When a Tc gate electrode on amorphous ZrO2 is calculated with DFT (r2SCAN) (remark: a learned potential made the glass), the work function of the parted electrode is 4.25 eV and the unrelaxed work of separation is 2.84 J/m².
When Au(111) deposited on CaP(10-10) is calculated with r2SCAN+rVV10 with HSE06 band edges (remark: this method failed a lab check: a barrier's change between two metals on one substrate), the electron barrier is 0.535 eV and the hole barrier is 0.491 eV.
We ran r2SCAN+rVV10 with HSE06 band edges on TiB2(10-12) deposited on NaTlO2(10-14) (remark: this method failed a lab check: a barrier's change between two metals on one substrate) and found that its electron barrier is -0.376 eV and its hole barrier is 2.20 eV.
We ran r2SCAN+rVV10 on Fm-3m CdF2(111) on C2/m Gd3BiO3(001) and found that its work of separation is 1.28 J/m², its shortest distance across is 2.21 Å and its interface dipole is 2.19 eV.
We ran r2SCAN+rVV10 with HSE06 band edges on CaFI on MgPSe3 and found that its electron barrier from the lower sheet into the upper is 1.76 eV.
We ran r2SCAN+rVV10 on C2/m TaAs2(100) on Pm-3m SrTiO3(110) (remark: this method failed a lab check: work of separation) and found that its work of separation is 1.19 J/m².
We ran r2SCAN+rVV10 on ZnAl2S4(110) on an InP(110) substrate and found that its work of separation is 0.629 J/m², its shortest distance across is 2.33 Å and its interface dipole is 0.322 eV.
We ran r2SCAN+rVV10 on Im-3m Li(110) on R-3c Ni3C(01-12) and found that its work of separation is 2.63 J/m², its shortest distance across is 2.38 Å and its contact potential is -1.33 eV.
When TmTl(100) deposited on Ba4As2O(001) is calculated with r2SCAN+rVV10 with HSE06 band edges (remark: this method failed a lab check: a barrier's change between two metals on one substrate; 4f levels left out), the electron barrier is -0.350 eV and the hole barrier is 1.48 eV.
We ran r2SCAN+rVV10 with HSE06 band edges on BN on HfS2 and found that its electron barrier from the lower sheet into the upper is 3.84 eV.
When Sn(110) on a hexagonal CdSe(10-10) substrate is calculated with r2SCAN+rVV10, the shortest distance across is 2.74 Å and the interface dipole is -0.327 eV.
We ran r2SCAN+rVV10 with HSE06 band edges on LaMg(100) deposited on AgScSe2(10-10) (remark: this method failed a lab check: a barrier's change between two metals on one substrate) and found that its electron barrier is 0.352 eV and its hole barrier is 0.998 eV.
When P-6m2 ZrTe(10-10) on Fd-3m ZnAl2O4(110) is calculated with r2SCAN+rVV10 (remark: this method failed a lab check: work of separation), the work of separation is 0.736 J/m².
When the Li2O(111)–Bi(0001) interface is calculated with r2SCAN+rVV10 (remark: this method failed a lab check: a work of adhesion's change between two substrates), the work of separation is 0.290 J/m², the work of adhesion (at most twice the metal's surface energy) is 0.289 J/m² and the contact angle is 94.0 degrees.
We ran r2SCAN+rVV10 on Immm Li2PdO2(001) on C2/c Ba2ZnO3(001) and found that its work of separation is 0.848 J/m², its shortest distance across is 1.87 Å and its interface dipole is 0.433 eV.
When Pb(110) on a CoCr2O4(110) substrate is calculated with r2SCAN+rVV10, the shortest distance across is 2.36 Å and the interface dipole is -0.800 eV.
When SrHfO3/YScO3 on KTaO3(001) is calculated with a dielectric-dependent hybrid+SOC (remark: this method failed a lab check: barrier for electrons), the electron barrier from the first layer into the second is 0.792 eV.
We ran r2SCAN+rVV10 with HSE06 band edges on ErMg(100) deposited on cubic SrZrO3(100) (remark: this method failed a lab check: a barrier's change between two metals on one substrate; 4f levels left out) and found that its electron barrier is 0.502 eV and its hole barrier is 4.35 eV.
We ran r2SCAN+rVV10 on Na(100) on a Co2Al9(001) substrate and found that its work of separation is 1.09 J/m², its shortest distance across is 2.66 Å and its contact potential is -1.68 eV.
When monolayer GaS stacked on monolayer GaTe is calculated with HSE06 with r2SCAN's spin-orbit shift, the calculated lower sheet's gap is 2.11 eV and the calculated upper sheet's gap is 3.30 eV.
When InTe(100) on an Y3Al5O12(100) substrate, lattice match 2 is calculated with r2SCAN+rVV10, the shortest distance across is 2.08 Å and the interface dipole is 0.179 eV.
We ran r2SCAN+rVV10 on the BeO(10−10)–Mo(110) interface and found that its spacing is 2.29 Å.
When a Bi3Ta gate electrode on amorphous SiO2 is calculated with r2SCAN with HSE06 band edges (remark: a learned potential made the glass; doubtful), the hole barrier is 5.18 eV.
We ran r2SCAN+rVV10 on the (010) surface of In5P3S3 (Cm) and found that its ionization energy is 6.1 eV.
When TiAl(101) deposited on ferroelectric orthorhombic ZrO2(210) is calculated with r2SCAN+rVV10 with HSE06 band edges (remark: this method failed a lab check: a barrier's change between two metals on one substrate), the electron barrier is 1.12 eV and the hole barrier is 4.38 eV.
When SrMg(111) on a TaN(10-10) (P-62m) substrate, lattice match 2 is calculated with r2SCAN+rVV10, the work of separation is 3.16 J/m², the shortest distance across is 2.05 Å and the contact potential is -0.811 eV.
When Fm-3m PbTe(110) on F-43m CdTe(110), fit 2 is calculated with r2SCAN+rVV10, the work of separation is 0.685 J/m², the shortest distance across is 2.86 Å and the interface dipole is -0.378 eV.
We ran r2SCAN+rVV10 with HSE06 band edges on an AlInP2(112) [zincblende (110)]/AlP(110) heterostructure and found that its valence offset (film less substrate) is 0.495 eV and its conduction offset (film less substrate) is 0.417 eV.
When Pt(111) on a SiTe2(0001) substrate is calculated with r2SCAN+rVV10, the work of separation is 1.99 J/m², the shortest distance across is 2.52 Å and the contact potential is 0.811 eV.
When Cmce Ga(001) on F-43m GaAs(110) is calculated with r2SCAN+rVV10, the shortest distance across is 2.45 Å and the interface dipole is -0.445 eV.
We ran r2SCAN+rVV10 on LaCd(110) on a CaZrO3(010) substrate, lattice match 2 and found that its shortest distance across is 2.36 Å and its interface dipole is 0.945 eV.
When R-3m Bi(01-12) on Fm-3m YN(100) is calculated with r2SCAN+rVV10 (remark: this method failed a lab check: work of separation), the work of separation is 0.642 J/m².